DFT results

## triclinic La$_{8}$O$_{4}$SSe$_{7}$ in P1
PBEsol+D3(BJ) results
remark: doubtful: it includes the strain energy of another functional's geometry
excess enthalpy over a mechanical mixture of P21/c La$_{2}$OSe$_{2}$ and P21/c La$_{2}$OS$_{2}$: -0.745 meV per atom